DFT results

rhombohedral MoSTe (R3m) (under biaxial strain of +1.5% in the (0001) plane) was studied in PET-OMAD-S+D3(BJ) (machine-learned potential), where its ΔE vs. the undeformed cell equals 6.434 meV/atom and its mean in-plane stress σ_∥ (positive = tensile) equals 3.367 GPa.

orthorhombic GeSi (Ama2) ([010] axis strained uniaxially by +2%) was studied in DFT-PBE, where its ΔE vs. the undeformed cell equals 2.990 meV/atom and its axial stress under uniaxial loading (tensile positive) equals 2.116 GPa.

Within PET-OMat-S (machine-learned potential), monoclinic lanthanum yttrium oxide (La₃YO₆) (Cm) (under biaxial strain of +1% in the (001) plane) is found to have a ΔE vs. the undeformed cell of 2.219 meV/atom and a mean in-plane stress σ_∥ (positive = tensile) of 2.178 GPa.

rhombohedral Hf-Pt-Ni-Sn compound Hf₂PtNiSn₂ (R3m) (under biaxial strain of +1.5% in the (0001) plane) was studied in MACE-MPA-0 (machine-learned potential), where its ΔE vs. the undeformed cell equals 6.714 meV/atom and its mean in-plane stress σ_∥ (positive = tensile) equals 3.479 GPa.